Computed values

Crystal	Space group	Case	Functional	Remark	Highest Γ-point phonon frequency [cm^-1]
MgAg2Al2	C2/m, No. 12	under biaxial strain of +2.4% in the (001) plane	r²SCAN	without LO-TO splitting	309
SnMoGe2	Pmc21	-	GGA-PBEsol	without LO-TO splitting	274
Cu2SiSe3	Cc	-	GGA-PBEsol	without LO-TO splitting	418
NiAs-type titanium monosulfide	-	-	r²SCAN	without LO-TO splitting	346
ScInW2O8	P-3m1, No. 164	at 8 gigapascals	GGA-PBEsol	without LO-TO splitting	1048
ZrAg2Au	I4/mmm, No. 139	-	MACE-MPA-0 (machine-learned potential)	without LO-TO splitting	165
Zn4SSe2Te	Pmm2, No. 25	-	PET-MAD-S 1.6 (machine-learned potential)	without LO-TO splitting	289
Ga3AlN4	R3m	-	r2SCAN+D3(BJ)-ATM	without LO-TO splitting	791